Simulation summary

| compound | space group | system | functional | remark | static permittivity | measured |
|---|---|---|---|---|---|---|
| GaPbIO6 | P312 | +1% biaxial strain in the (0001) plane | r2SCAN meta-GGA | - | 17 | - |
| GaAl4SbAs4 | Imm2 | at 6 GPa | r²SCAN+D4 | doubtful | 11 | - |
| ZnO | P63mc | - | r2SCAN meta-GGA | doubtful | 9 | ZnO (wurtzite, P63mc): static permittivity 8.5 (averaged) |
| Cu4Zn2Si2Se5S3 | P1 | +6.75% shear strain between [001] and [100] | DFT (PBEsol) | doubtful | 11 | - |
| Cs2GaF5 | P4/mmm | - | DFT (PBEsol) | - | 7 | - |
| Ba2YTaO6 | C2/m | - | DFT (PBEsol) | - | 37 | Ba2YTaO6 (Fm-3m): static permittivity 37.3 (ceramic, microwave frequency) |
| In3AlP3As | R3m | on the lattice of In3AlP3Sb | r2SCAN meta-GGA | doubtful | 13 | - |
| Ca2Pb3O8 | C2/m | - | r2SCAN meta-GGA | - | 11 | - |
| CsAgBr2 | R-3m | - | DFT (PBEsol) | - | 9 | - |
| KLaO2 | P63/mmc | - | r2SCAN meta-GGA | - | 17 | - |
| AgBO2 | Cc | - | r2SCAN meta-GGA | - | 6 | - |
| CsCuTe | P-6m2 | - | DFT (PBEsol) | doubtful | 11 | - |
| K2Li4BiSb | Pmm2 | - | DFT (PBEsol) | doubtful | 12 | - |
| Be2C3 | Pnnm | +3.6% uniaxial strain along [010], other dimensions held | DFT (PBEsol) | - | 14 | - |
| KHClI | Pm | - | r2SCAN meta-GGA | - | 5 | - |
| BaSb2Al2O7 | R32 | - | DFT (PBEsol) | - | 9 | - |